Calculated properties

GGA-PBEsol run on Cr2Mg2O7 [C2/m], (110)-oriented surface, t_film = 4.9 Å finished: calculated band gap = 0.00 eV
PET-OMat-S (machine-learned potential) run on PdPtCo2Si2 [P4mm] finished: E_f = -0.55 eV per atom
PET-OMat-S (machine-learned potential) run on Mo2WTaC4 [P3m1], (11-20)-oriented surface, t_film = 7.3 Å finished: surface energy γ = 3.29 J/m²
LDA+U run on Ti2FeO5 [Cmcm], neutral oxygen interstitial, calculated in a cell of 48 atoms finished: cell spin magnetic moment = 26 Bohr magnetons, max. atomic spin moment m_s = 4.067 Bohr magnetons
PBEsol+DMFT run on Hf6Ir5Rh [P-1], neutral Ir vacancy (next to 7 Hf and 4 Ir), 24-atom cell finished: max. long-lived d moment (PM state) = 0.054 Bohr magnetons, highest instantaneous on-site magnetic moment of the d electrons = 1.222 Bohr magnetons
r²SCAN run on Ca2Pd3Ag [R-3m], Y substituting for Ca, 12.5% Y finished: near-Fermi-level density of states (DOS, window half-width ≈ 0.4 eV) = 0.391 states/eV per atom
HSE run on CaP3 [C2/m] (remark: doubtful: it includes the strain energy of another functional's geometry) finished: E_f = -0.70 eV per atom
r2SCAN+rVV10 run on SnPb3S4 [Pm], neutral tin interstitial, 32-site supercell, all Δμ = 0 relative to the elemental phases (remark: doubtful) finished: ΔE_f = 2.49 eV